formula  symmetry  system  method  remark  near-Fermi-level density of states (DOS, window half-width ≈ 0.4 eV) [states/eV per atom]
D022 vanadium trialuminide  -  Au_{V} defect, 11.1% Au-doped  HSE06  doubtful: the average over energy may be far from the value at the Fermi level itself, and can even change the other way  0.159
Ir2Cu3Al5  C2/m  -  LDA  -  0.305